Computed values

With r2SCAN+rVV10, we obtain for Al₂In₃N₃P₂ [Cm, No. 8] a mean atomic volume of 16.6 A^3/atom.